At the GGA-PBEsol level, CdHgO2 [R-3m] (remark: without LO-TO splitting) shows a top zone-centre optical mode of 637 cm⁻¹.
At the optB88-vdW level, TiNBr [R-3m] (-3% uniaxial strain along [11-20], other dimensions held) shows an E_strained − E_unstrained of 8.067 meV/atom and a tension-positive uniaxial stress of -5.455 GPa.
At the GGA-PBEsol level, Tl2HSBr [P2_1/m] (+2% [100] uniaxial strain) (remark: without LO-TO splitting) shows a top zone-centre optical mode of 2485 cm⁻¹.
At the SOGGA level, AgAu5Ga2 [I4/mmm] shows a V/N of 16 Å^3/atom.
At the LAK level, K2SeI4 [I4/mmm] shows a theoretical minimum direct band gap of 1.768 eV.
At the PET-OMat-S (machine-learned potential) level, InGa3S4Te2 [P1] shows a K_0 of 23 GPa.
According to CHGNet 0.3.0 (machine-learned potential), magnetite (Fe3O4) [Fd-3m] (at 5 GPa) has a lowest Γ-point phonon frequency excluding acoustic modes (imaginary reported as negative) of -1094 cm⁻¹.
Experiment gives LuVO4 (I41/amd) at ambient pressure a band gap of 3.8 eV (single crystal). At the HSE level, scheelite-type LuVO4 [I41/a] (at 20 GPa) shows a theoretical VBM–CBM gap of 4.4 eV.
At the PET-MAD-S 1.6 (machine-learned potential) level, MgGa2GeN4 [I-42m] shows a ΔH_f of -0.7 eV per atom.
At the GGA-PBEsol level, PbSe2 [Pa-3] ((111) biaxial strain, ε_∥ = +2.4%, ε_⊥ = 0) shows a lowest Γ-point phonon frequency excluding acoustic modes (imaginary reported as negative) of 19.59 cm⁻¹.
According to GGA-PBEsol, Y2ZnAlC [P4/mmm] has a lowest Γ-point phonon frequency excluding acoustic modes (imaginary reported as negative) of -56.57 cm⁻¹.
At the AM05 level, Y3AgZn2 [P4/mmm] shows a ΔH_f of -0.3 eV per atom.
At the r²SCAN level, Sn6STe5 [P-3m1] (-4.5% biaxial strain in the (10-10) plane) shows a c of 20.74 Å, a calculated density of 6.502 g/cc, a mean nearest-neighbor separation of 3.042 Å, a minimum first-shell distance around Te of 3.096 Å, a maximum distance from Te to its first-shell neighbors of 3.204 Å and a lattice strain Δd/d_0 of the (10-10) planes of 4.433 %.
According to LDA, rock-salt CaO [Fm-3m] (+5.4% [110]/[001] shear strain) has an E_strained − E_unstrained of 9.839 meV/atom and a tangential stress of 4.414 GPa.
According to r²SCAN, CoAl7 [Fm-3m] has an average DOS within approximately ±0.2 eV of the Fermi level of 0.504 states/eV per atom.
According to LDA, YScIn2N4 [P4/mmm] (biaxially strained by +3.6% in the (001) plane) (remark: doubtful) has a lowest Γ-point phonon frequency excluding acoustic modes (imaginary reported as negative) of -179.7 cm⁻¹.